First-principles data

[rVV10] orthorhombic ZrSnS2Se2 (space group Pmn2_1, #31), 2D sheet, layer count 2: cleaving energy = 0.38 J/m^2
[vdW-DF-cx] Rh2Ni3, (001) film, about 13 Å thick ({110} on the underlying cubic axes), with Pt for the outermost Ni: density of electronic states g(E) within roughly 0.2 eV on either side of the Fermi level = 1.870 states/eV per atom, spin polarization near the Fermi level = -4.78 %, highest spin magnetic moment among all atomic sites = 0.466 μB
[LDA] Y2MnSe4 (space group I41/amd), In substituting for Mn, 1 in 4 (remark: doubtful: it includes the strain energy of another functional's geometry): substitution energy = -0.23 eV
[r2SCAN] X1-Gd2SiO5, fluorine dopant on an oxygen site (F_O) (site 2 of 5), 1-in-20 replacement: M_tot per cell = 55.07 μB, highest spin magnetic moment among all atomic sites = 6.682 μB
[r2SCAN] monoclinic NaLiPb2S3 (space group Cm, #8): B0 = 24 GPa
[HSEsol+SOC] rhombohedral Sc2SbS (space group R-3m, #166), (11-20)-oriented surface, t_film = 9.5 Å (remark: doubtful: it includes the strain energy of another functional's geometry): specific surface energy = 1.03 J/m^2
[PBEsol+DMFT] rhombohedral Ni2TeSe3 (space group R-3m, #166): largest persistent d-electron local moment in the paramagnet = 0.100 μB, instantaneous d-shell moment (maximum over sites) = 1.083 μB, mass enhancement factor = 1.117
[PET-OMat-S (machine-learned potential)] TiCoNiZn (space group I-4m2), (100) surface, 5.8 Å film: specific surface energy = 2.00 J/m^2
[LDA] tetragonal YCu2Sb2S2O4 (space group I4/mmm, #139), neutral copper vacancy defect (Vac_Cu), 44-atom supercell: density of electronic states g(E) within roughly 0.4 eV on either side of the Fermi level = 0.337 states/eV per atom
[r2SCAN] orthorhombic LaPt2Ge (space group Pnma, #62), (100)-oriented surface, t_film = 7.6 Å: density of electronic states g(E) within roughly 0.2 eV on either side of the Fermi level = 0.600 states/eV per atom
[MS-PBEl] monoclinic Ba7Au2In2 (space group C2/m, #12), neutral barium vacancy defect (Vac_Ba) (site 1 of 3), 33-atom supercell (remark: doubtful: the average over energy may be far from the value at the Fermi level itself, and can even change the other way): density of electronic states g(E) within roughly 0.4 eV on either side of the Fermi level = 1.002 states/eV per atom
[HSE06] Ti2ZnN MAX phase, phosphorus dopant on a nitrogen site (P_N), 1-in-8 replacement: substitution energy = 3.49 eV
[rMS-RPBEl] CuF3, neutral F vacancy in a sheet, 32-atom cell: calculated widest band gap in the vicinity of the Fermi level = 0.421 eV, calculated HOMO-LUMO gap = 0.369 eV
[LDA] orthorhombic YAsTe (space group Pnma, #62), (001)-oriented surface, t_film = 8.0 Å (remark: doubtful: it includes the strain energy of another functional's geometry): specific surface energy = 1.07 J/m^2
[SevenNet-l3i5 (machine-learned potential)] trigonal TiMoN2 (space group P-3m1, #164): ΔHf = -0.97 eV atom⁻¹
[r²SCAN+rVV10+SOC] rhombohedral BaCa2Mg2Sn2 (space group R-3m, #166), lead dopant on a magnesium site (Pb_Mg), 1-in-8 replacement: density of electronic states g(E) within roughly 0.4 eV on either side of the Fermi level = 0.258 states/eV per atom
[HSE06] cubic MgInBi (space group F-43m, #216), (110)-oriented surface, t_film = 5.0 Å: ionisation energy = 3.69 eV
[HSE06] cubic Mg3Ni2Ga (space group Fd-3m, #227), neutral gallium vacancy defect (Vac_Ga), 24-atom supercell: density of electronic states g(E) within roughly 0.4 eV on either side of the Fermi level = 0.403 states/eV per atom
[PBEsol] monoclinic Zn2Hg2S3Se (space group Pm, #6): polycrystalline shear modulus in the Voigt-Reuss-Hill approximation = 22.09 GPa, Hill-averaged Young's modulus = 59.50 GPa, ω_max(Γ) of the simulation cell = 311.7 cm⁻¹, νH = 0.346, longitudinal sound velocity vl (polycrystalline) = 3.818 km/s, polycrystalline transverse sound velocity = 1.850 km/s
[HSE06] orthorhombic Zr4InN2 (space group Cmcm, #63), neutral zirconium vacancy defect (Vac_Zr) (3-fold site), 28-atom cell, μi = μi(pure element) (remark: doubtful: it includes the strain energy of another functional's geometry): formation energy = 2.33 eV
[LDA] orthorhombic Zr2PtSi2 (space group Immm, #71), (100)-oriented surface, t_film = 7.6 Å: WF = 4.36 eV
[WC] tetragonal La2MoO6 (space group I4_1/acd, #142), sodium dopant on a molybdenum site (Na_Mo), 1-in-4 replacement (remark: doubtful: it includes the strain energy of another functional's geometry): substitution energy = 10.83 eV
[TASK] monoclinic WMo2Se4Te2 (space group Cm, #8), 2D sheet, 1 layer thick (remark: doubtful): electron affinity (EA) = 3.92 eV
[PBEsol] Mg3Pt12Ag (space group P4/mmm), Zn substituting for Mg (site 1 of 2), 1 in 6: substitution energy = 0.99 eV